Calculated properties

InGaZnO4 (amorphous, low density, 5.24 g/cm³), O atom (bonded to 1 Ga and 2 Zn; 3.07 Å from the defect) at an O vacancy (charge +2; the missing O was bonded to 2 Ga and 1 Zn; nearest metals Zn at 2.8 Å, Ga at 3.0 Å, Ga at 3.1 Å, Ga at 3.1 Å and Zn at 3.1 Å)
functional: r2SCAN meta-GGA
remark: such values missed their lab check; a learned potential made the glass; includes a lasting rearrangement of the glass; the sign means little, as η is near 1
¹⁷O QCC (C_Q): 5.25 MHz
electric field gradient asymmetry parameter: 1